Simulation summary

Gd3SnO in #221, (3 1 0)-oriented surface | r2SCAN+rVV10 | WF 3.2 eV
MnCoGe in #186, (0001)-oriented surface | DFT-r2SCAN (remark: on the Mn side of (0001), N next to Mn, H to Co) | r²SCAN co-adsorption energy of adjacent NH3 fragments -0.43 eV
BaLaMgRuO6 in #82 | DFT-r2SCAN | magnetization M 0.0 μB per atom
Mg2ScSbO6 in #146 | DFT-r2SCAN | mass density 4.71 g/cm3 | E_compound − E_competing phases -4 meV atom⁻¹ | cohesive energy (E_coh) 5.45 eV/atom
AgZr23N12 in Pmm2, no spin | DFT-r2SCAN | E_f -1.3 eV/atom
Sr2Ga2O5 in #61, (1 0 0)-oriented surface | r2SCAN+rVV10 | surface formation energy 1.2 J m-2
Gd12TaNb3O28 in C2/m | DFT-HSE06 | calculated band gap with SOC 4.24 eV
ordered Hg0.5Cd0.5Se0.5S0.5 in #160 | DFT-HSE06 | calculated minimum direct energy gap 0.69 eV | calculated band gap with SOC 0.58 eV
tetragonal SrHfO3 in I4/mcm, (100) surface | r2SCAN+rVV10 | surface formation energy 1.6 J m-2
Ba3O2 in #109 | DFT-r2SCAN | mass density 3.96 g/cm3 | E_compound − E_competing phases 64 meV atom⁻¹ | cohesive energy (E_coh) 4.51 eV/atom | N(E_F) 0.19 per eV per atom
ordered Ta0.5Nb0.5C in #194 | DFT-r2SCAN | mass density 11.09 g/cm3 | cohesive energy (E_coh) 8.09 eV/atom | N(E_F) 0.174 per eV per atom
Pd5Sn2 in Ibam, (110) surface | the study of adsorption in HSE06 (starting from r2SCAN's structures) | energy of hydrogen adsorption with the Heyd–Scuseria–Ernzerhof (HSE06) functional -0.56 eV | HSE06 adsorption energy of CO -1.271 eV | HSE06-calculated ΔE_H* − ΔE_CO* 0.71 eV
inverse spinel magnesium gallate in #74, fluorine in an interstitial position (F_i) | DFT-r2SCAN | net spin moment change of the simulation cell after inserting one fluorine atom 1 Bohr magnetons
ZrTaTe4 in #164 | r2SCAN+rVV10 | calculated bandgap energy 0.0 eV
pyrite-type copper disulfide | DFT-r2SCAN | mass density 4.38 g/cm3 | E_compound − E_competing phases 10 meV atom⁻¹ | cohesive energy (E_coh) 3.45 eV/atom | N(E_F) 0.48 per eV per atom [lab value: density 4.24 g/cm³ (pyrite type)]
AgInSnS4 in #74 | DFT-HSE06 | calculated minimum direct energy gap 1.58 eV
AlS in P63/mmc | optB86b-vdW | E_f -1.0 eV/atom
SrLaGaO4 in P212121 | r2SCAN+U ΔSCF, scaled to measurement | est. first 4f-to-5d transition energy of Ce(III) in absorption 3.43 eV
Ni3RhGe8 in #221, (2 2 1)-oriented surface, nonmagnetic calculation | RPBE | surface formation energy 0.7 J m-2
Pd2Te3 in R-3m, (0001) surface | RPBE | RPBE adsorption energy of H 0.52 eV | RPBE adsorption energy of OOH 4.238 eV | H adsorption energy minus OOH adsorption energy (RPBE) -3.72 eV
In8Al23BP32 in #111 | r2SCANh | E_f -0.6 eV/atom
YSb3Te6 in #160, (11-20)-oriented surface | r2SCAN+rVV10 | surface formation energy 0.6 J m-2
Tm5In3 in #193, (11-22)-oriented surface | DFT-r2SCAN | surface formation energy 1.1 J m-2
Pt2CuH2 in #139 | DFT-r2SCAN | mass density 15.41 g/cm3 | E_compound − E_competing phases 145 meV atom⁻¹ | cohesive energy (E_coh) 3.93 eV/atom | N(E_F) 0.17 per eV per atom